Calculated properties

formula	symmetry	system	functional	volume [Å³/atom]
HfTiO4	Pmmm	+1% biaxial strain in the (001) plane	DFT (r2SCAN)	11.7
NiO3Y	R-3c	-	DFT-PBEsol	10.2